* 2×1-reconstructed Si(100) with both atoms of each dimer terminated by one Cl apiece, reaction SiHCl3 → SiHCl2* + Cl* (opening one of the surface's Si-Si bonds), 1.18 nm² cell: optB88-vdW//r2SCAN+rVV10 (remark: not checked against measurements) reaction energy from the separated reactants to the adsorbed products 1.56 eV